When a neutral Y monovacancy in Al1 Ir2 Ti1 Y1 (I-4m2) (25-atom cell, from the pure elements) is calculated with SevenNet-0 (machine-learned potential), the defect formation energy is 4.26 eV.
We ran HSE on a neutral Pt monovacancy (next to 5 Pt, 4 Sc and 3 Si) in Pt7 Sc3 Si4 (P-1) (28-atom cell, from the pure elements) (remark: doubtful: it includes the strain energy of another functional's geometry) and found that its defect formation energy is 2.48 eV.
We ran OFR2 on neutral antisite Pt on the Co sublattice in Co2 Pt1 Te4 (Fd-3m) (28-atom cell, from the pure elements) (remark: doubtful: it includes the strain energy of another functional's geometry) and found that its defect formation energy is -0.52 eV.
When a neutral S vacancy (site 3 of 4) in MgCd5S6 (R3) (24-atom cell, from the pure elements) is calculated with r²SCAN+D3(BJ), the defect formation energy is 3.16 eV.
We ran MACE-MPA-0 (machine-learned potential) on a neutral Ba monovacancy (site 1 of 2) in Ba3 O9 Sc2 Zr1 (P-3m1) (30-atom cell, from the pure elements) and found that its defect formation energy is 8.20 eV.
When a neutral Mg monovacancy (site 3 of 4) in ordered Mg0.8Cd0.2Te (Cm) (30-atom cell, from the pure elements) is calculated with LAK (remark: doubtful: it includes the strain energy of another functional's geometry), the defect formation energy is 4.12 eV.
When neutral antisite Y on the Ba sublattice (site 1 of 2) in Ba3 O9 Sb2 Y1 (P-3m1) (30-atom cell, from the pure elements) is calculated with HSE (remark: doubtful: it includes the strain energy of another functional's geometry), the defect formation energy is 2.03 eV.
We ran MACE-MPA-0 (machine-learned potential) on a neutral Ca vacancy (next to 3 Ca, 1 La and 12 Pt) in Ca3LaPt8 (P1) (36-atom cell, from the pure elements) and found that its defect formation energy is 2.13 eV.
When the neutral Si self-interstitial in La1 Pd1 Rh1 Si2 (I-4m2) (25-atom cell, from the pure elements) is calculated with HSE (remark: doubtful: it includes the strain energy of another functional's geometry), the defect formation energy is 2.00 eV.
We ran r²SCAN+D3(BJ)-ATM on a neutral O vacancy (5-fold site) in Cd2SnO4 (Pbam) (28-atom cell, from the pure elements) and found that its defect formation energy is 3.96 eV.
We ran DFT-LDA on a neutral Ge monovacancy (site 4 of 8) in Ge2 Si1 (Cm) (72-atom cell, Ge-rich) (remark: doubtful: it includes the strain energy of another functional's geometry) and found that its defect formation energy is 2.91 eV.
We ran WC on neutral antisite Ru on the La sublattice in La2 Pd1 Ru1 (Fm-3m) (32-atom cell, from the pure elements) (remark: doubtful: it includes the strain energy of another functional's geometry) and found that its defect formation energy is 2.90 eV.
When a neutral In monovacancy (site 4 of 6) in Al1 As4 In6 P3 (Cm) (42-atom cell, from the pure elements) is calculated with r²SCAN (remark: doubtful: the cells may differ in a second way, such as a distortion that only some of them made, so their differences needn't come from the stated change), the defect formation energy is 1.83 eV.
When a neutral Si-on-Ge antisite (site 1 of 2) in PdCo7Si2Ge2 (Pm) (24-atom cell, from the pure elements) is calculated with r²SCAN, the defect formation energy is -0.88 eV.
When neutral antisite Te on the As sublattice (site 1 of 3) in As5 Sc6 Te1 (C2/m) (36-atom cell, from the pure elements) is calculated with r²SCAN, the defect formation energy is 0.62 eV.
We ran GGA-PBEsol on a neutral H interstitial in Rh (27-atom cell, from the pure elements) and found that its defect formation energy is 0.10 eV.
We ran r²SCAN on neutral antisite Sb on the As sublattice (next to 3 Ga and 1 In) in ordered In0.25Ga0.75As0.75Sb0.25 (Pm) (32-atom cell, from the pure elements) and found that its defect formation energy is 0.36 eV.
When a neutral Sb vacancy (site 2 of 4) in In3AsSb2 (P3m1) (36-atom cell, from the pure elements) is calculated with GGA-PBEsol (remark: doubtful), the defect formation energy is 1.90 eV.
We ran DFT-LDA on the neutral O self-interstitial in K2 O3 Pb2 (I213) (28-atom cell, from the pure elements) (remark: doubtful: it includes the strain energy of another functional's geometry) and found that its defect formation energy is -0.70 eV.
We ran HSE on a neutral In monovacancy in ordered ZrPdAgIn0.5Al0.5 (P-4m2) (32-atom cell, from the pure elements) (remark: doubtful: it includes the strain energy of another functional's geometry) and found that its defect formation energy is 3.05 eV.
When a neutral Y monovacancy (next to 5 Se and 1 Si) in Se4 Si1 Y5 (I4/m) (30-atom cell, from the pure elements) is calculated with HSE (remark: doubtful: it includes the strain energy of another functional's geometry), the defect formation energy is 1.73 eV.
We ran HSE on a neutral Sn monovacancy in Sb3 Sc10 Sn3 (P-62m) (32-atom cell, from the pure elements) (remark: doubtful: it includes the strain energy of another functional's geometry) and found that its defect formation energy is 3.66 eV.
When a neutral H interstitial in K2MgCoH6 (P-3) (30-atom cell, from the pure elements) is calculated with optPBE-vdW (remark: doubtful: it includes the strain energy of another functional's geometry), the defect formation energy is -0.23 eV.
When a neutral Ag monovacancy (site 2 of 2) in Ag3 I4 Li1 (I-42m) (32-atom cell, from the pure elements) is calculated with HSE (remark: doubtful: it includes the strain energy of another functional's geometry), the defect formation energy is 1.72 eV.
We ran GGA-PBEsol on neutral antisite In on the Ag sublattice in Heusler ScAg2In (64-atom cell, from the pure elements) (remark: doubtful) and found that its defect formation energy is 0.21 eV.
We ran HSE on neutral antisite S on the Se sublattice (site 2 of 3) in Mg2 Pb5 S4 Se3 (R3m) (42-atom cell, from the pure elements) and found that its defect formation energy is -0.04 eV.
When a neutral Al monovacancy in Al2 Ni2 Zn1 (P-3m1) (30-atom cell, from the pure elements) is calculated with AM05 (remark: doubtful: it includes the strain energy of another functional's geometry), the defect formation energy is 3.49 eV.
We ran r²SCAN on neutral antisite Co on the Si sublattice in Co7 Ge2 Si2 (P-6m2) (33-atom cell, from the pure elements) and found that its defect formation energy is 1.29 eV.
When a neutral Pt monovacancy in La1 Pt1 (Cmcm) (24-atom cell, La-rich) is calculated with GGA-PBEsol, the defect formation energy is -0.01 eV.
When a neutral Te-on-Tl antisite in TlAsTe2 (R3m) (28-atom cell, from the pure elements) is calculated with WC (remark: doubtful: it includes the strain energy of another functional's geometry), the defect formation energy is 0.94 eV.
When a neutral Ga monovacancy (next to 3 N and 1 P) in As1 Ga6 N2 P3 (P3m1) (48-atom cell, from the pure elements) is calculated with GGA-PBEsol (remark: doubtful), the defect formation energy is 3.80 eV.
When neutral antisite S on the Mo sublattice (next to 2 S and 4 Se) in ordered W0.25Mo0.75S0.75Se1.25 (Cm) (24-atom cell, from the pure elements) is calculated with MACE-MPA-0 (machine-learned potential) (remark: doubtful: it includes the strain energy of another functional's geometry), the defect formation energy is 4.89 eV.